Calculated properties

BPSG with an atomic ratio B:P:Si = 3:2:14 (modeled as Si28B6P4O75), one NH3 molecule, at one cell's bottleneck, in a ring of 9 Si, 1 B, 2 P and 12 O atoms, centred 2.25 Å from the nearest atom of the undisturbed glass, closest contact H to O 2.10 Å, at the transition state by r²SCAN+rVV10 (remark: the glass is a bond-switching model; the barrier is only a lower bound for its path; a lower path may be missing) => atoms-in-molecules (AIM) net molecular charge 0.02 e, maximum bond length in the molecule 1.017 Å, maximum host-atom displacement 0.57 Å, strain energy stored in the glass 0.18 eV
amorphous MgSiO3, one H2O molecule, at one cell's lowest site, centred 1.61 Å from the nearest atom of the undisturbed glass, closest contact H to O 1.29 Å, at rest by r²SCAN+rVV10 (remark: a learned potential made the glass; bonds of the glass change; for the intact gas, which may also react with the glass) => atoms-in-molecules (AIM) net molecular charge -0.07 e, maximum bond length in the molecule 1.107 Å, maximum host-atom displacement 1.22 Å, strain energy stored in the glass 0.85 eV, host distortion energy retained after the gas is removed 0.10 eV